Computed values

- GaAs, Cl atom occupying an As lattice site (ClAs), neutral, Cl relaxed off-center: PBEsol (remark: rough, as an atom is too loosely held to be harmonic) Cl self-force constant along the softest principal axis 0.8 eV/Å², intermediate principal value of the onsite force-constant tensor Φii of the chlorine atom 3.5 eV/Å², largest eigenvalue of the on-site force-constant matrix of Cl 5.5 eV/Å²
- W(110) (clean surface), reaction [C2H3O2]* + AlMe2(OiPr) → Me* + [C2H3O2]AlMe(OiPr)* (AlMe2(OiPr) = isopropoxodimethylaluminium) at a full inhibitor layer of acetic acid (bound by AcOH → C2H3O2* + ½ H2; 7.4 per nm²), cell footprint 1.48 nm²: optB88-vdW//r2SCAN+rVV10 (remark: not checked against measurements; a higher saddle may lie on the way; from a constrained structure, not a true saddle) apparent barrier (transition state vs. separated reactants) 0.55 eV, transition-state energy relative to the adsorbed state 2.04 eV
- gas-phase reaction Si(OMe)3(OtBu) → Si(OMe)3 + OtBu: a collision-limit estimate on ωB97M(2)//PBE0-D3(BJ) (remark: not checked against measurements) log10 of the upper limit to the high-pressure-limit rate constant (s⁻¹) at 200 °C -38.1, log10 of the upper limit to the high-pressure-limit rate constant (s⁻¹) at 300 °C -27.9, log10 of the upper limit to the high-pressure-limit rate constant (s⁻¹) at 400 °C -20.7
- Al–F scission in adsorbed Al(CH3CH(CH2)CH3)2F yielding surface-bound Al(CH3CH(CH2)CH3)2 and F fragments on Al/Rh-terminated RhAl(110): RPBE//rev-vdW-DF2 activation energy from the adsorbed reactant 0.80 eV, transition-state level on the energy profile, with the gas-phase reactant as zero 0.47 eV